First-principles data

defect chalcopyrite HgGa2S4 (I-4) by DFT (r2SCAN) → heat of formation -0.68 eV/atom
TlGeIBr2 (Cm) by r²SCAN+rVV10 → ρ 5.20 g/cm3, energy relative to competing phases 50 meV per atom, cohesive energy E_c 2.78 eV/atom
H6 Mg2 Rh1 (Fm-3m), temperature: 50 by PET-MAD, anharmonic (SCPH), on a structure that the potential relaxed and DFT didn't → static frequency of the softest supercell mode at 50 K from SCPH with an MLIP 77 1/cm, lowest static phonon frequency among unit-cell-doubling modes at 50 K from SCPH using a machine-learning interatomic potential 93 1/cm, static frequency of the lowest Γ-point optical phonon at 50 K from SCPH with a machine-learned potential 142 1/cm, anharmonicity measure σ^A at 50 K (SCPH, MLIP) 0.39, volume at 50 K from SCPH with a machine-learned potential 8.60 A^3/atom, SCPH phonon free energy at 50 K using a machine learning interatomic potential 133.9 meV per atom
Cs2 Ni3 S4 (P6_3/mmc), temperature: 600, bands: hse06, doping: 21 by Boltzmann transport at a constant relaxation time (r²SCAN's bands fitted to HSE06's, with spin-orbit coupling) → n-type Seebeck coefficient S (CRTA, n = 10²¹ cm⁻³, T = 600 K) -127 uV/K, m*_cond (n-type, n = 10²¹ cm⁻³, T = 600 K) 1.28 m_0, complexity factor N_v*K* for n-type doping of 10²¹ carriers/cm³ at 600 K 2.6, (S²σ)_max for electron doping (CRTA, τ = 10 fs, T = 600 K) 40.0 μW/(cm K²), n-type PF_max (best axis, 600 K, τ = 10 fs) 50.6 μW/(cm K²), n-type PF_best/PF_worst at 600 K and the optimal doping for the best axis 2.7
Ca1 Sn1 Te2 (P4/mmm) by r²SCAN+rVV10 → cell volume per atom 32.0 A^3/atom
Fe1 O3 Sr2 (Immm) by DFT (r2SCAN) → ρ 5.18 g/cm3, energy relative to competing phases 36 meV per atom, cohesive energy E_c 5.29 eV/atom
Cs2 Ge2 Se5 (P-43m) by r²SCAN+rVV10 → magnetization M 0.00 μ_B/atom
Au1 Cs2 (Pnma) by DFT (PBE) → cell volume per atom 53.4 A^3/atom
RbBaIrH6 (R-3m) by DFT (r2SCAN) → heat of formation -0.64 eV/atom
Li6 O4 (C2/m), temperature: 300 by Boltzmann equation in r²SCAN → mean phonon thermal conductivity at 300 K calculated with the r2SCAN functional 6.78 W m⁻¹ K⁻¹, κ_lat along the lowest-conductivity axis (T = 300 K, BTE, r²SCAN) 5.53 W m⁻¹ K⁻¹, ratio of maximum to minimum directional lattice thermal conductivity at 300 K from the Boltzmann transport equation with the r2SCAN functional 1.46, r2SCAN average phonon linewidth-to-frequency ratio at 300 K 3.2 %, Wigner coherence term as a fraction of the total lattice thermal conductivity at 300 K (r2SCAN, Boltzmann transport) 19 %
ZrBr4 (zirconium tetrabromide) (P2/c) by hybrid DFT (HSE06) → calculated lowest direct bandgap 3.83 eV
F1 Lu1 O3 Se1 (P2_1/m) by HSE06, of the electrons alone, at long wavelengths → birefringence Δn 0.209, refractive index n 1.652
C1 Cl1 O3 Y1 (P-6m2) by G0W0 with spin-orbit coupling → calculated band-gap energy 8.02 eV
Lu2 Ni1 Sn6 (Cmmm) by r²SCAN, from the optical spectrum → free-carrier plasma frequency ω_p 4.78 eV
Cl3 Rb2 Tl1 (P-3m1) by r²SCAN, of the electrons alone, at long wavelengths → birefringence Δn 0.013, refractive index n 1.815
Cl1 F4 H4 K1 (I-42m) by r²SCAN+rVV10 → magnetization M 0.00 μ_B/atom